Computed values

Q: What does r2SCAN+rVV10 give for initially bare Al(110), after adsorbing 4.4 Br per nm² (0.90 nm² cell) (remark: from a provisional projection)?
A: The ⟨ICOHP⟩ of Br–Al bonds, added Br bound to 2 Al is -3.70 eV and the mean ICOBI per Br–Al bond, added Br with 2 Al neighbours is 0.54.